DFT results

| formula | symmetry | system | functional | surface energy γ [J/m2] |
|---|---|---|---|---|
| Ba2BiCu2S5 | C2/m | (001) surface, terminated by a half-occupied layer of Bi, with S beneath | r2SCAN | 0.41 |
| Ag3MgZn4 | Immm | (114) surface, Ag3MgZn4-terminated, with Ag3MgZn4 beneath | r2SCAN | 0.82 |
| half-Heusler HfRhSb | - | (110) surface, HfRhSb-terminated, with HfRhSb beneath | r2SCAN | 1.74 |
| AlO8TiW2 | P-1 | (100) surface, terminated by 4 O, with AlTiW2 beneath | r2SCAN+U | 1.38 |
| BaCuO2 | Cmcm | (001) surface, ending in BaCuO2 over BaCuO2, pattern: 1 of 2 that end so | r2SCAN | 0.76 |
| Ho2InPd2 | P4/mbm | (100) surface, terminated by a half-occupied layer of In, with Pd beneath | r2SCAN | 1.35 |
| MgSeO3·2H2O | P21/c | (011) surface, terminated by OH (out of O2H), with 2 H, O (out of O2H) and O beneath | r2SCAN | 0.30 |
| Sr4CaTe5 | I4/mmm | (112) surface, ending in half a plane of CaTe over SrTe | r2SCAN+rVV10 | 0.53 |
| O8P2SrTi | C2/c | (20-1) surface, terminated by a half-occupied layer of SrO2, with 2 O beneath | r2SCAN | 0.86 |
| B2 TcV | - | (111) surface, terminated by a half-occupied layer of Tc, with V beneath | r2SCAN | 3.49 |
| In2Te3 | Imm2 | (110) surface, Te-terminated, with In beneath | r2SCAN+rVV10 | 0.41 |
| Ca5Al2Si3O14 | C2/c | (10-1) surface, ending in Si over CaO | r2SCAN | 1.44 |
| AuBaFSe | Cmme | (110) surface, terminated by a half-occupied layer of Au, with BaSeF beneath | r2SCAN | 0.52 |
| Cs3Mo2NaO8 | P-3m1 | (01-11) surface, terminated by a half-occupied layer of Cs, with O beneath | r2SCAN | 0.30 |
| Ba5CaTe6 | C2/m | (131) surface, ending in Te over Ba5CaTe4 | r2SCAN+rVV10 | 0.38 |
| LiO6SbSr3 | R-3c | (01-12) surface, terminated by a half-occupied layer of LiSr, with O beneath | r2SCAN | 1.09 |